DFT results

A germanium dopant on an aluminum site in ordered AlSb0.125As0.875 (F-43m) (site 16e of an ordered alloy, neighbours 3×As and 1×Sb, ⟨d⟩ = 2.49 Å) was studied in DD-RSH-CAM, where its minimum Ge–As interatomic distance in charge state +1 equals 2.46 Å, its Ge off-site displacement, q = +1 equals 0.03 Å, its minimum Ge–As interatomic distance in charge state 0 equals 2.51 Å and its Ge off-site displacement, q = 0 equals 0.06 Å.